Computed values

1. O vacancy with added H near the amorphous HfO₂/amorphous In₃GaZn₂O₈ interface, 6.4 Å deep in a-In₃GaZn₂O₈, measured from interface 1: TASK (remark: one site in one model; the glass itself may hold the carrier; the passivant doesn't stay bonded at the defect; a nearby site is lower; a lower state of another sort isn't counted; the same calculation in HSE06 missed its lab check) thermodynamic charge-state transition energy (+3/+1) measured from the valence band top of amorphous In₃GaZn₂O₈ 1.66 eV